Simulation summary

With r2SCAN, we obtain for Pd$_{3}$Ti$_{2}$ (C2/m, no. 12) a product of resistivity and electron mean free path along the least favourable axis of 19.2 ×10⁻¹⁶ Ω m² and a spin polarization of the current of -10 %. With r2SCAN, we obtain for Y$_{11}$La (P6/mmm, no. 191) a highest spin moment in any atom-centred sphere of 0.37 μ_B. Calculations on NiI3 (C2/m) with r²SCAN+U+rVV10 yield a size of the spin moment per nickel atom with spin-orbit interaction included of 1.45 μ_B and a net spin magnetic moment including spin–orbit interaction of 1.74 μB per formula unit. With r2SCAN, we obtain for CuRh$_{2}$Zr (Fm$\bar{3}$m, no. 225) a bare Drude plasma energy of 4.35 eV, a lowest plasmon excitation energy of 13.10 eV, a solar absorptance α$_{s}$ (opaque) of 40 %, a visible light transmittance of a 10 nm film of 18 % and a mean ε2 over 800–2500 nm (interband only, no Drude term) of 46. With r2SCAN, we obtain for Rh$_{5}$NbTi$_{6}$ (Immm, no. 71) an optical absorption per unit volume of a small spherical particle in water between 400 and 700 nm of 12 μm²/μm³ and an optical absorption per unit volume of a small spherical particle in water between 700 and 1350 nm of 3.3 μm²/μm³. Calculations on Sc2RhAu (P4/mmm) with r2SCAN yield an elastic stiffness constant C$_{11}$ of 163 GPa, an elastic stiffness constant C$_{12}$ of 116 GPa, an elastic stiffness constant C$_{13}$ of 113 GPa, an elastic stiffness constant C$_{33}$ of 166 GPa, an elastic stiffness constant C$_{44}$ of 47.9 GPa and an elastic stiffness constant C$_{66}$ of 47.1 GPa. Calculations on monoclinic dimethylarsinic acid (C$_{2}$H$_{7}$AsO$_{2}$) with r²SCAN+rVV10 yield a distance to the convex hull of 133 meV atom⁻¹, an energy of cohesion of 3.86 eV/atom and a ρ$_{calc}$ of 2.06 g cm⁻³. Calculations on Au$_{3}$Pd$_{4}$Ta (C2/m, no. 12) with r2SCAN yield a Ta 5d projected DOS at the Fermi level (states/eV per Ta atom) of 1.18, a Pd 4d projected DOS at the Fermi level (states/eV per Pd atom) of 0.29 and an Au 5d projected DOS at the Fermi level (states/eV per Au atom) of 0.15.